First-principles data

Task: estimate the r²SCAN result for KEuW2O8 in C2/c.
Answer: electrons per atom (filled shells, W 5d) 3.1, band centre from the valence band top (filled shells, W 5d) -3.99 eV, electrons per atom (filled shells, O 2p) 4.8 and band centre from the valence band top (filled shells, O 2p) -2.25 eV

Task: estimate the r²SCAN result for tetragonal Mg2In8Bi in P4/mmm.
Answer: electrons per atom (filled shells, In 5s) 1.3, band centre from the Fermi level (filled shells, In 5s) -4.92 eV, electrons per atom (filled shells, In 5p) 2.0, band centre from the Fermi level (filled shells, In 5p) -3.42 eV, electrons per atom (filled shells, Bi 6s) 1.8 and band centre from the Fermi level (filled shells, Bi 6s) -10.67 eV

Q: What does r²SCAN give for Sc2AgAu4Al in R-3m?
A: The electrons per atom (filled shells, Al 3p) is 2.7 and the band centre from the Fermi level (filled shells, Al 3p) is -3.83 eV.

Q: What does r²SCAN give for rhombohedral YCo2RuGa4 in R-3m?
A: The electrons per atom (filled shells, Y 4d) is 2.1, the band centre from the Fermi level (filled shells, Y 4d) is -2.10 eV, the electrons per atom (filled shells, Co 3d) is 7.9, the band centre from the Fermi level (filled shells, Co 3d) is -1.61 eV, the electrons per atom (filled shells, Ru 4d) is 7.6 and the band centre from the Fermi level (filled shells, Ru 4d) is -2.46 eV.